Calculated properties

With DFT-PBEsol, we obtain for ordered Sr₀.₅Ca₀.₅GeTe₀.₅S₁.₅ in Pm, #6 (remark: without LO-TO splitting) a highest phonon wavenumber at q = 0 (without LO–TO splitting) of 267 cm⁻¹.
With hybrid DFT (HSE06), we obtain for ordered PbGe₀.₂₅Sn₀.₇₅ in Cmm2, #35 an electronic DOS in a window of about ±0.2 eV centered on the Fermi energy of 0.122 states/eV per atom.
With DFT-PBEsol, we obtain for ordered Ga₀.₂₅Al₀.₇₅P₀.₇₅Sb₀.₂₅ in Amm2, #38 a V/N of 22.3 Å³/atom.
Calculations on Sn₂Te₅ in C2/m, #12 with hybrid DFT (HSE06) yield a heat of formation of -0.10 eV atom⁻¹.
With DFT-PBEsol, we obtain for ordered SnZnSe₁.₅Te₀.₅ in Cm, #8 a V/N of 27.1 Å³/atom.
With DFT-PBEsol, we obtain for ordered LiTaSe₀.₅S₁.₅ in P3m1, #156 a static dielectric constant of 14.8.
With DFT-PBEsol, we obtain for ordered Sn₀.₅Ge₀.₅ in Pmna, #53 (+2% uniaxial strain along [010]) an electronic DOS in a window of about ±0.2 eV centered on the Fermi energy of 0.116 states/eV per atom, an energy relative to the unstrained structure of 2.622 meV per atom and a uniaxial stress (+ tensile, − compressive) of 1.503 GPa.
Calculations on NiSnF₆ in R-3, #148 with MACE-MPA-0 (machine-learned potential) (remark: without LO-TO splitting) yield a highest phonon wavenumber at q = 0 (without LO–TO splitting) of 594 cm⁻¹.
Calculations on MgTaSb in P4/nmm, #129 (on the lattice of MgHfSb) with DFT-PBEsol yield a product of resistivity and electron mean free path along the c direction of 38.06 10⁻¹⁶ Ω m².
With DFT-PBEsol, we obtain for SnGe3S2Se2 in R3m an a-axis lattice constant of 3.904 Å, a c lattice constant of 39.43 Å, a crystallographic density Dx of 5.347 g/cc, a mean nearest-neighbour distance of 2.663 Å, a shortest Se nearest-neighbour distance of 2.669 Å and a maximum first-shell bond length around selenium of 2.923 Å.
With DD-RSH-CAM, we obtain for ordered LaI₂.₅Br₀.₅ in Amm2, #38 a calculated energy band gap of 3.33 eV.
Calculations on NiFeSe₂ in P-4m2, #115 with PBEsol+DMFT (remark: not the ground state) yield a largest local d moment surviving at long times in the paramagnet of 1.874 Bohr magnetons, a largest equal-time local magnetic moment of any d shell of 2.461 Bohr magnetons and a quasiparticle mass renormalization of 2.900.